We ran Boltzmann equation in r2SCAN on Dy2 O1 S2 [P21/c] (temperature: 300, grain: 5) and found that its r2SCAN BTE lattice thermal conductivity at room temperature, averaged over x, y and z is 3.75 W m-1 K-1, its lattice thermal conductivity along the least conductive direction at room temperature (BTE, r2SCAN) is 3.17 W m-1 K-1, its κ_ph anisotropy ratio (max/min, 300 K, r2SCAN-BTE) is 1.36, its mean phonon Γ/ω at room temperature (r2SCAN BTE) is 1.5 %, its coherence fraction κ_C/(κ_P + κ_C) at room temperature from r2SCAN BTE calculations is 6 % and its average lattice thermal conductivity at room temperature for a grain size of 5 nm (BTE, r2SCAN) is 0.98 W m-1 K-1.
When Na2TaNbS4 [Pmma] is calculated with Boltzmann equation in r2SCAN, the r2SCAN BTE lattice thermal conductivity at room temperature, averaged over x, y and z is 12.69 W m-1 K-1.
When K2 Na3 O4 Tl1 [Pmc21] (temperature: 300) is calculated with Boltzmann equation in r2SCAN, the r2SCAN BTE lattice thermal conductivity at room temperature, averaged over x, y and z is 1.06 W m-1 K-1, the lattice thermal conductivity along the least conductive direction at room temperature (BTE, r2SCAN) is 0.87 W m-1 K-1, the κ_ph anisotropy ratio (max/min, 300 K, r2SCAN-BTE) is 1.44, the r2SCAN average phonon linewidth-to-frequency ratio at room temperature is 4.9 % and the proportion of the phonon thermal conductivity due to interband tunnelling at room temperature in r2SCAN is 39 %.
We ran Boltzmann equation in r2SCAN+rVV10 on Mg2In2SeS4 [P-3m1] and found that its r2SCAN BTE lattice thermal conductivity at room temperature, averaged over x, y and z is 6.53 W m-1 K-1, its lattice thermal conductivity along the least conductive direction at room temperature (BTE, r2SCAN) is 1.61 W m-1 K-1, its coherence fraction κ_C/(κ_P + κ_C) at room temperature from r2SCAN BTE calculations is 2 %, its mean relative phonon linewidth at room temperature (dispersion-corrected r2SCAN) is 2.3 % and its κ_L,max/κ_L,min (r2SCAN+vdW, 300 K) is 5.6.
When Br2 F2 In1 Rb1 [P4/mmm] (temperature: 300) is calculated with Boltzmann equation in r2SCAN, the r2SCAN BTE lattice thermal conductivity at room temperature, averaged over x, y and z is 1.47 W m-1 K-1.
When LaGeBO5 [P31] (temperature: 300, grain: 20) is calculated with Boltzmann equation in r2SCAN, the r2SCAN BTE lattice thermal conductivity at room temperature, averaged over x, y and z is 3.25 W m-1 K-1, the lattice thermal conductivity along the least conductive direction at room temperature (BTE, r2SCAN) is 2.53 W m-1 K-1, the κ_ph anisotropy ratio (max/min, 300 K, r2SCAN-BTE) is 1.86, the mean phonon Γ/ω at room temperature (r2SCAN BTE) is 2.1 %, the coherence fraction κ_C/(κ_P + κ_C) at room temperature from r2SCAN BTE calculations is 14 % and the r2SCAN κ_ph at room temperature for a crystallite size of 20 nm is 1.8 W m-1 K-1.
We ran Boltzmann equation in r2SCAN+rVV10 on Cs2 Pd3 Se4 [Fmmm] (temperature: 300) and found that its r2SCAN BTE lattice thermal conductivity at room temperature, averaged over x, y and z is 1.92 W m-1 K-1, its lattice thermal conductivity along the least conductive direction at room temperature (BTE, r2SCAN) is 0.52 W m-1 K-1, its κ_ph anisotropy ratio (max/min, 300 K, r2SCAN-BTE) is 5.10 and its mean relative phonon linewidth at room temperature (dispersion-corrected r2SCAN) is 1.2 %.
We ran Boltzmann equation in r2SCAN+rVV10 on Cl2 Nb1 Se2 [P-1] (temperature: 300) and found that its r2SCAN BTE lattice thermal conductivity at room temperature, averaged over x, y and z is 4.62 W m-1 K-1, its lattice thermal conductivity along the least conductive direction at room temperature (BTE, r2SCAN) is 0.97 W m-1 K-1, its κ_L,max/κ_L,min (r2SCAN+vdW, 300 K) is 8.2, its mean relative phonon linewidth at room temperature (dispersion-corrected r2SCAN) is 1.4 % and its coherence fraction κ_C/(κ_P + κ_C) at room temperature from r2SCAN BTE calculations is 2 %.